| formula | case | functional | remark | length of the new Hf-N bond in the product [Å] |
|---|---|---|---|---|
| SiO2(101) (α-cristobalite, NH2 coverage 4.9 nm⁻²) | reaction N-H* + Hf(MeCp)2Me(OMe) → N-Hf(MeCp)2Me* + MeOH (Hf(MeCp)2Me(OMe) = methoxo(methyl)bis(methylcyclopentadienyl)hafnium), 1.63 nm² surface unit cell | r2SCAN+rVV10 | the slab has a lower form; the surface is metastable, as it has a lower form | 2.08 |
| amorphous Si3N4 with F and NH surface densities of 4.3 and 4.3 nm⁻², respectively | reaction N-H* + Hf(OtBu)4 → N-Hf(OtBu)3* + tBuOH (Hf(OtBu)4 = tetrakis(tert-butoxo)hafnium), 1.16 nm² surface unit cell | r2SCAN+rVV10 | its edge-sharing tetrahedra may be unusually reactive; one patch of a glass that a learned potential made; the slab has a lower form | 2.07 |